clean (110) surface of copper, surface Cu atom (bonded to 11 Cu, and to Al of the adsorbate; 1.1 Å below the adsorbate-free surface's top heavy atom) beside the adsorbed product of the step AlMe3 → AlMe2* + Me*, adsorbed at a surface density of 0.93 × 10¹⁴ per cm²
functional: r2SCAN+rVV10
remark: the product may have lower forms
minimum Cu–Cu bond length: 2.47 angstrom
upper end of the Cu–Cu bond-length range: 2.58 angstrom
interatomic distance of the Cu-Al bond (substrate to adsorbate): 2.49 angstrom